{"compound": "tetragonal CaFeC(100) surface", "space_group": "P4/nmm", "system": "d_slab = 12.0 Å", "method": "r²SCAN", "DOS within ~0.2 eV of EF [states/eV per atom]": 0.516}
{"compound": "monoclinic HfTaS₂Se₂", "space_group": "P2/m", "method": "r2SCAN+D3(BJ)", "a-axis length [Å]": 6.093, "cell length b [Å]": 3.532, "lattice constant c [Å]": 6.147, "theoretical density [g/cc]": 7.300, "avg. NN distance rNN [Å]": 2.527, "average distance from S to its 3 nearest neighbors [Å]": 2.499}
{"compound": "cubic Cs₂RuCl₆(110) surface", "space_group": "Fm-3m", "system": "d_slab = 7.2 Å", "method": "AM05", "remark": "doubtful: it includes the strain energy of another functional's geometry", "surface energy σ [J/m2]": 0.12}
{"compound": "rhombohedral K₂SrSnBr₆", "space_group": "R3", "system": "Va_Br⁰ defect (site 2 of 2), 30-atom supercell", "method": "r²SCAN", "net μ_spin per cell [μ_B]": 1, "maximum site-projected spin moment [μ_B]": 0.348}
{"compound": "orthorhombic VW(001) surface", "space_group": "Imma", "system": "d_slab = 17.4 Å", "method": "mBEEF", "DOS within ~0.2 eV of EF [states/eV per atom]": 0.865}
{"compound": "Pd5Te", "space_group": "C2/m", "system": "(010) surface, 7.9 Å film", "method": "HSE", "calculated band gap Eg [eV]": 0.00, "experiment": "bulk Pd5Te (phase not stated): band gap = 0 eV (a metal, no gap)"}
{"compound": "Cu2ZnSnS4", "space_group": "I-4", "system": "Ti substituting for Sn, 1 in 5", "method": "HSE", "a-axis length [Å]": 5.437, "lattice constant c [Å]": 10.84, "⟨d⟩ from the doped site to its 4 NNs [Å]": 2.287, "ΔV/V (per-atom volumes) [%]": -0.981}
{"compound": "InAl5Sb6", "space_group": "P3m1", "system": "Ge substituting for In, 1 in 4", "method": "GGA-PBEsol", "remark": "doubtful: the moment doesn't fit the electron count, so bands are partly filled on this k-mesh", "calculated energy gap between occupied and unoccupied states [eV]": 0.000}
{"compound": "trigonal Pu₂O₂S", "space_group": "P-3m1", "system": "Va_O⁰ defect, 30-atom cell, μi = μi(pure element)", "method": "TM", "remark": "doubtful: it includes the strain energy of another functional's geometry", "E_form [eV]": 5.50}
{"compound": "Rh5Ni", "system": "(110) film, about 8 Å thick ({100} on the underlying cubic axes), with Pt for the outermost Ni", "method": "r²SCAN", "DOS within ~0.2 eV of EF [states/eV per atom]": 1.901}
{"compound": "triclinic Al₂Sn₄O₁₁", "space_group": "P-1", "method": "SevenNet-l3i5+D3(BJ) (machine-learned potential)", "cell volume per atom [Å^3/atom]": 12.7}
{"compound": "tetragonal Cs₂MgBr₄", "space_group": "I4/mmm", "method": "DFT-LDA", "formation energy per atom [eV atom⁻¹]": -1.98}
{"compound": "monoclinic CdHgZn₃Te₅(010) surface", "space_group": "Cm", "system": "d_slab = 6.6 Å", "method": "GGA-PBEsol", "conduction band minimum below the vacuum level [eV]": 3.67}
{"compound": "trigonal RhCu₂Al₃", "space_group": "P-3m1", "method": "HSE", "DOS within ~0.2 eV of EF [states/eV per atom]": 0.181}
{"compound": "orthorhombic Cu₂Al₃", "space_group": "Fmmm", "method": "OFR2", "DOS within ~0.4 eV of EF [states/eV per atom]": 0.338}
{"compound": "orthorhombic Ag₃PS₄", "space_group": "Pmn2₁", "system": "vanadium replacing P, 1/4 substitution", "method": "r²SCAN", "substitution energy [eV]": -1.81}
{"compound": "monoclinic Ba₄SiCl₄", "space_group": "C2/m", "system": "La_Ba defect (next to 4 Cl and 2 Si), 1/12 substitution", "method": "r2SCAN+D4", "remark": "doubtful", "substitution energy [eV]": 0.31}
{"compound": "ZrTa3C4", "space_group": "Pmmm", "system": "Ti substituting for Zr, 1 in 4", "method": "mBEEF", "DOS within ~0.4 eV of EF [states/eV per atom]": 0.314}
{"compound": "RbAu2PSe4", "space_group": "I222", "method": "HSE", "calculated minimum vertical band gap [eV]": 2.281}
{"compound": "CrS2", "space_group": "R3m", "system": "sheet, 2 layers", "method": "r2SCAN+D3(BJ)", "hole effective mass mh* harmonically averaged over directions [m₀]": 2.303}
{"compound": "monoclinic Y₂RhSn", "space_group": "P2₁/m", "method": "PET-MAD-S 1.6 (machine-learned potential)", "remark": "without LO-TO splitting", "highest optical phonon frequency at Γ [1/cm]": 175}
{"compound": "PtAuAg2", "space_group": "Pmm2", "system": "(110) surface, 4.6 Å film", "method": "r²SCAN", "DOS within ~0.2 eV of EF [states/eV per atom]": 0.427}
{"compound": "rhombohedral Be₂H₄BNO₃F₂", "space_group": "R3", "system": "B_Be⁰ defect (site 1 of 2), 52-atom cell, μi = μi(pure element)", "method": "rVV10", "E_form [eV]": 5.06}
{"compound": "Ni3Ge2", "space_group": "R-3m", "system": "(0001) surface, 6.1 Å film", "method": "GGA-PBEsol", "surface energy σ [J/m2]": 1.53}